Computed values

Task: estimate the DFT-r2SCAN result for BaSr$_2$GaO$_4$F in I4/mcm, tetragonal.
Answer: Sr quadrupolar coupling constant C$_Q$ (absolute value) 22.1 MHz, frequency of the uppermost Sr NQR line 3.56 MHz, V$_{zz}$(Ga) -5.07 ×10²¹ V/m², asymmetry parameter η of the Ga EFG tensor 0.00, Ga quadrupolar coupling constant C$_Q$ (absolute value) 21.0 MHz and frequency of the uppermost Ga NQR line 10.5 MHz

Task: estimate the DFT-r2SCAN result for VNi in Pmma, orthorhombic.
Answer: real part of the dielectric constant at a wavelength of 633 nm 6.6 and imaginary relative permittivity (2nk) at 633 nm 32

Q: What does r²SCAN+rVV10 give for Ca$_5$In$_2$Sb$_6$ in Pbam, orthorhombic?
A: The first-neighbor distance r(In–Sb) is 2.82 Å, the nearest-neighbour Sb–Sb distance is 2.87 Å and the first-neighbor distance r(Ca–Sb) is 3.12 Å.

Q: What does DFT-r2SCAN give for sodium sulfocyanate in Pnma, orthorhombic?
A: The first-neighbor distance r(C–N) is 1.18 Å, the first-neighbor distance r(C–S) is 1.63 Å and the first-neighbor distance r(Na–N) is 2.42 Å.

Task: estimate the DFT-r2SCAN result for Mg5InGa6 in Immm.
Answer: ⟨q$_{Bader}$⟩(Mg) 1.52 e, ⟨q$_{Bader}$⟩(In) -0.39 e and ⟨q$_{Bader}$⟩(Ga) -1.20 e

Q: What does DFT-r2SCAN give for Mg$_8$Pd$_2$Al in C2/m, monoclinic?
A: The 4d-projected local density of states at the Fermi level per eV per palladium atom is 0.068 and the 3p-projected local density of states at the Fermi level per eV per aluminum atom is 0.52.

Q: What does DFT-HSE06 give for Rb$_5$KBi$_2$ in P$\bar{6}$m2, hexagonal?
A: The calculated E$_g$^dir is 0.45 eV and the calculated energy gap including spin-orbit interaction is 0.00 eV.

Task: estimate the DFT-r2SCAN result for La$_2$Pd$_2$In$_3$ in C2/m, monoclinic.
Answer: interband imaginary permittivity ε″ at 3 eV 10 and interband imaginary permittivity ε″ at 5 eV 7.6